| crystal | case | theory | remark | infrared intensity (per cell, field normal to the surface) [km/mol] |
|---|---|---|---|---|
| Q³ α-cristobalite SiO<sub>2</sub>(101) surface (4.9 SiOH nm⁻²) | band of the umbrella of CH3 bonded to N (one mode per cell) at the reacting site before the step O-Hf(C5H5)(NMe2)(OH)* + H2O → O-Hf(C5H5)(OH)2* + HNMe2 (earlier: HfCp(NMe2)3 binds at O-H and loses NMe2 as HNMe2, then H2O replaces the grafted group's NMe2 with OH, releasing HNMe2), 1.6 nm² surface cell | r²SCAN+rVV10 | not checked against measurements | 0.0 |
| amorphous InGaZnO4 with 6.9 OH per nm² | band of the bend of OH bonded to Ga and In (mixed with the torsion of OH bonded to Si; bend of OH bonded to two Zn; the 3rd highest in wavenumber of 5 such; 2 modes per cell) at the reacting site after the step O-SiH2(NEt2)* + H2O → O-SiH2(OH)* + HNEt2 (earlier: SiH2(NEt2)2 binds at O-H and loses NEt2 as HNEt2), 1.2 nm² cell | r²SCAN+rVV10 | not checked against measurements; one small patch, and a learned potential made the glass; the product may have lower forms | 34 |